Simulation summary

Compound & Symmetry & Functional & Remark & Energy relative to the composition-weighted average of BaBePH and BaBeAsH in their P3m1 forms [meV per atom] \\
\hline
Ba₃Be₃As₂PH₃ & R3 & HSE06 & doubtful: it includes the strain energy of another functional's geometry & -0.126 \\